Computed values

Formula  Space group  Case  Method  Result
Eu2PtCuAl4  Pm  -  r²SCAN  near-Fermi-level density of states (DOS, window half-width ≈ 0.4 eV) 1.751 states/eV per atom; spin polarization around the Fermi energy 75.84 %; largest local spin magnetic moment μ_spin 6.856 μ_B
MgRu2Ge2  P4/mbm  Pt substituting for Ru, 1 in 12  r²SCAN  near-Fermi-level density of states (DOS, window half-width ≈ 0.4 eV) 0.339 states/eV per atom